{"formula": "MgF2(110)", "case": "reaction Mg(C2H5)* + F* + C2H6(g) → Mg(C2H5)2* + HF(g) at a top Mg atom (originally bonded to 5 F), lateral cell area of 1.58 nm²", "xc": "RPBE//r2SCAN+rVV10", "remark": "not checked against measurements", "reaction energy of the ligand's uptake [eV]": 4.19}
{"formula": "fluorinated α-Al2O3(0001), with 15.3 F per nm²", "case": "reaction Al(CF3COO)2* + F* + CF3COOH(g) → Al(CF3COO)3* + HF(g) at a top Al atom (originally bonded to 3 O and 3 F), 1.37 nm² cell", "xc": "rev-vdW-DF2//r2SCAN+rVV10", "remark": "not checked against measurements; a state may be metastable", "reaction energy of the ligand's uptake [eV]": -0.45}
{"formula": "defective α-AlF3(01-12) surface with one AlF3 added as an ad-unit", "case": "reaction Al(OiPr)2* + F* + iPrOH(g) → Al(OiPr)3* + HF(g) at the added Al atom (originally bonded to 5 F), lateral cell area of 1.92 nm²", "xc": "r2SCAN+rVV10", "remark": "not checked against measurements", "reaction energy of the ligand's uptake [eV]": 0.29}
{"formula": "ZrF4(100) in the β phase", "case": "reaction Zr(OH)* + F* + H2O(g) → Zr(OH)2* + HF(g) at a top Zr atom (originally bonded to 6 F), lateral cell area of 1.54 nm²", "xc": "ωB97M-V//r2SCAN+rVV10", "remark": "not checked against measurements", "reaction energy of the ligand's uptake [eV]": 0.27}
{"formula": "5-coordinated surface site of ScF3 (100)", "case": "reaction Sc(THF)* + THF(g) → Sc(THF)2* at a top Sc atom (originally bonded to 5 F), lateral cell area of 1.62 nm²", "xc": "rev-vdW-DF2//r2SCAN+rVV10", "remark": "not checked against measurements; a state may be metastable; includes a rearrangement of the surface", "reaction energy of the ligand's uptake [eV]": 0.17}
{"formula": "amorphous HfOF2", "case": "reaction Hf(acac)3* + F* + Sn(acac)2(g) → Hf(acac)4* + SnF(acac)(g) at a top Hf atom (originally bonded to 6 F), 1.39 nm² cell", "xc": "HSE06-D3(BJ)//r2SCAN+rVV10", "remark": "not checked against measurements; a state may be metastable; crowded by its periodic images; one site of one small amorphous model", "reaction energy of the ligand's uptake [eV]": 0.54}
{"formula": "ZrF4 in amorphous form", "case": "reaction Zr(C2H5)3* + F* + C2H6(g) → Zr(C2H5)4* + HF(g) at a top Zr atom (originally bonded to 6 F), lateral cell area of 1.39 nm²", "xc": "HSE06-D3(BJ)//r2SCAN+rVV10", "remark": "not checked against measurements; one site of one small amorphous model", "reaction energy of the ligand's uptake [eV]": 2.92}
{"formula": "fluorinated (-111) facet of m-HfO2 carrying 18.3 F per square nanometre", "case": "reaction Hf* + F* + HCOOH(g) → Hf(HCOO)* + HF(g) at a top Hf atom (originally bonded to 6 F; already out on the surface, 6.3 Å from its lattice site), reconstructed surface, 1.31 nm² cell", "xc": "HSE06-D3(BJ)//r2SCAN+rVV10", "remark": "not checked against measurements; includes a rearrangement of the surface; the surface has many rebuilt forms, and lower ones may exist; the surface is metastable, as it has a lower form", "reaction energy of the ligand's uptake [eV]": -0.23}
{"formula": "SnF4(001)", "case": "reaction Sn(PEt3)* + PEt3(g) → Sn(PEt3)2* at a top Sn atom (originally bonded to 6 F), 1.65 nm² cell", "xc": "rev-vdW-DF2//r2SCAN+rVV10", "remark": "not checked against measurements; a state may be metastable", "reaction energy of the ligand's uptake [eV]": 0.24}
{"formula": "SrF2(111)", "case": "reaction Sr* + F* + HI(g) → SrI* + HF(g) at a top Sr atom (originally bonded to 7 F), 1.29 nm² cell", "xc": "rev-vdW-DF2//r2SCAN+rVV10", "remark": "not checked against measurements", "reaction energy of the ligand's uptake [eV]": -0.11}
{"formula": "adsorbate-free Sc2O3(111) (bixbyite)", "case": "reaction Sc(Me2amd)* + H(Me2amd)(g) → Sc(Me2amd)2* + H* (on O) (Me2amd = N,N'-dimethylacetamidinate) at a top Sc atom (originally bonded to 5 O), lateral cell area of 1.67 nm²", "xc": "ωB97M-V//r2SCAN+rVV10", "remark": "not checked against measurements; a state may be metastable", "reaction energy of the ligand's uptake [eV]": -0.51}
{"formula": "BaF2(111)", "case": "reaction Ba* + pyridine(g) → Ba(py)* (py = pyridine) at a top Ba atom (originally bonded to 7 F), lateral cell area of 1.48 nm²", "xc": "HSE06-D3(BJ)//r2SCAN+rVV10", "remark": "not checked against measurements", "reaction energy of the ligand's uptake [eV]": -0.62}
{"formula": "adsorbate-free rutile-type GeO2(110)", "case": "reaction Ge(hfac)3* + Hhfac(g) → Ge(hfac)4* + H* (on O) at a top Ge atom (originally bonded to 5 O), lateral cell area of 1.43 nm²", "xc": "rev-vdW-DF2//r2SCAN+rVV10", "remark": "not checked against measurements; a state may be metastable; crowded by its periodic images; sensitive to the slab's thickness", "reaction energy of the ligand's uptake [eV]": -0.12}
{"formula": "GaF3 in amorphous form", "case": "reaction Ga(C2H5)2* + F* + C2H6(g) → Ga(C2H5)3* + HF(g) at a top Ga atom (originally bonded to 5 F), lateral cell area of 1.39 nm²", "xc": "ωB97M-V//r2SCAN+rVV10", "remark": "not checked against measurements; a state may be metastable; one site of one small amorphous model", "reaction energy of the ligand's uptake [eV]": 1.73}
{"formula": "CaF2(111)", "case": "reaction CaI* + F* + HI(g) → CaI2* + HF(g) at a top Ca atom (originally bonded to 7 F), lateral cell area of 1.52 nm²", "xc": "RPBE//r2SCAN+rVV10", "remark": "not checked against measurements; a state may be metastable", "reaction energy of the ligand's uptake [eV]": 0.33}
{"formula": "5-coordinated surface site of FeF3 (01-12)", "case": "reaction FeCl* + F* + SiCl4(g) → FeCl2* + SiFCl3(g) at a top Fe atom (originally bonded to 5 F), lateral cell area of 1.33 nm²", "xc": "RPBE//r2SCAN+rVV10", "remark": "not checked against measurements; a state may be metastable", "reaction energy of the ligand's uptake [eV]": 0.14}
{"formula": "adsorbate-free rutile-type SnO2(110)", "case": "reaction Sn(dmae)2* + Hdmae(g) → Sn(dmae)3* + H* (on O) (dmae = 2-dimethylaminoethoxide) at a top Sn atom (originally bonded to 5 O), lateral cell area of 1.29 nm²", "xc": "r2SCAN+rVV10", "remark": "not checked against measurements; a state may be metastable; crowded by its periodic images; sensitive to the slab's thickness; the last uptake includes an O atom's return to its site", "reaction energy of the ligand's uptake [eV]": -2.29}
{"formula": "amorphous SiO2 containing 1.4 free OH per nm²", "case": "reaction Si(acac)2* + Hacac(g) → Si(acac)3* + H* (on O) at a top Si atom (originally bonded to 4 O), lateral cell area of 1.45 nm²", "xc": "ωB97M-V//r2SCAN+rVV10", "remark": "not checked against measurements; a state may be metastable; another Si also takes a fifth neighbour, which the equation doesn't show; crowded by its periodic images; one patch of a glass that a learned potential made; the site is in a strained three-membered ring; the surface is metastable, as it has a lower form", "reaction energy of the ligand's uptake [eV]": -0.57}
{"formula": "α-PdCl2 (110)", "case": "reaction Pd(NMe2)* + Cl* + HNMe2(g) → Pd(NMe2)2* + HCl(g) at a top Pd atom (originally bonded to 4 Cl), lateral cell area of 1.55 nm²", "xc": "RPBE//r2SCAN+rVV10", "remark": "not checked against measurements", "reaction energy of the ligand's uptake [eV]": 0.12}
{"formula": "LaCl3(10-10)", "case": "reaction La* + Cl* + H2(g) → LaH* + HCl(g) at a top La atom (originally bonded to 8 Cl), 1.96 nm² cell", "xc": "RPBE//r2SCAN+rVV10", "remark": "not checked against measurements", "reaction energy of the ligand's uptake [eV]": 1.76}